First-principles data

compound, symmetry, functional, result
perovskite holmium scandate, -, r²SCAN, modulus of rigidity 90.1 GPa; Young's modulus (Y) 232 GPa; Poisson's ratio ν 0.29; crystallographic density Dx 7.08 g/cm³; bulk modulus −V(∂P/∂V) 179 GPa; Ranganathan–Ostoja-Starzewski anisotropy index 0.19
C16H20S2Si2, "P2_1/c, no. 14", r2SCAN+rVV10, calculated energy gap 2.42 eV